Computed values

| formula | symmetry | system | functional | remark | result |
|---|---|---|---|---|---|
| BiSb3SeTe5 | - | free-standing 2D crystal, +2% uniaxial strain in its plane, at right angles to a shortest lattice vector | r2SCAN | - | direction-averaged hole mass mh (harmonic mean) 0.457 m_0; strain energy per atom 2.032 meV atom⁻¹; in-plane uniaxial stress (+ tensile, − compressive) 1.004 N/m |
| MoSe8Sn3 | - | free-standing 2D crystal | LDA | not the ground state | DOS within ~0.2 eV of EF 0.456 states/eV per atom; spin polarization near EF 23.17 %; largest atomic spin magnetic moment 0.365 μ_B |
| MoNb2Se4Te2 | P3m1, #156 | - | r2SCAN+rVV10 | - | lattice constant a 3.488 Å; c lattice constant 20.63 Å; ρ_calc 6.515 g/cc; avg. NN distance rNN 2.643 Å; minimum first-shell distance around Mo 2.714 Å; largest Mo–ligand distance in the first coordination shell 2.716 Å |
| Ag4In3SbO4S4 | I4mm | - | TM | - | DOS within ~0.4 eV of EF 0.248 states/eV per atom |
| CuO3V | Im-3, #204 | -3% biaxial strain in the (001) plane, other dimensions held | r2SCAN | - | avg. NN distance rNN 1.899 Å; minimum first-shell distance around V 1.852 Å; largest V–ligand distance in the first coordination shell 1.892 Å |
| In2ScSe4 | Imma, #74 | - | PBEsol | - | volume per atom 26.4 Å³ per atom |
| N5NbTi4 | I4/mmm, #139 | - | TM | - | DOS within ~0.2 eV of EF 0.416 states/eV per atom |
| Fe2Si2U | I4/mmm, #139 | - | LDA | - | DOS within ~0.2 eV of EF 0.892 states/eV per atom; largest atomic spin magnetic moment 0.000 μ_B |